First-principles data

* Co at the Σ5 (310)[001] symmetric tilt grain boundary in fcc Rh, 1.09 solute atoms per nm²: r2SCAN (remark: this method missed its lab check) segregation energy from its most stable site in bulk Rh (negative if bound) (most stable site) -0.13 eV